Computed values

* YMoN3 [P21/m, #11], (110)-oriented surface, 6.0 Å slab: mBEEF (remark: doubtful: it includes the strain energy of another functional's geometry) surface energy 0.82 J/m²
* δ-Al3Ni2, Mn_Al defect (6-fold site), 1 out of 18: DFT-PBEsol substitution energy 1.73 eV
* tetragonal SrTiO3 [I4/mcm], Ta substituting for Sr, 1 in 8: DFT-r2SCAN mean distance from the doped site to its 12 nearest neighbours 2.641 Å, change in volume per atom 0.254 %
* MgCu2SnSe4 [I-42m], neutral Mg-on-Cu antisite, 32-atom cell: SOGGA calculated gap between filled and empty levels 0.000 eV
* Hf2Ti4In2C [I4/mmm, #139], (101)-oriented surface, 14.7 Å slab: vdW-DF3-opt2 (remark: doubtful: it includes the strain energy of another functional's geometry) surface energy 1.82 J/m²
* ordered PtSSe0.8Te0.2 [P3m1, #156], neutral O_i defect, supercell size: 45 atoms: DFT (LDA) density of states within about 0.4 eV of the Fermi level 0.258 states/eV per atom
* BiRu3O6 [R3, #146], Fe_Ru defect (site 2 of 3), 1 out of 9: DFT-r2SCAN (remark: doubtful) spin polarisation near the Fermi level -2.04 %, largest spin moment on one atom 3.843 μB
* InBi [Cmce]: DFT-PBEsol lattice constant a 11.55 Å, lattice constant b 6.296 Å, lattice constant c 6.276 Å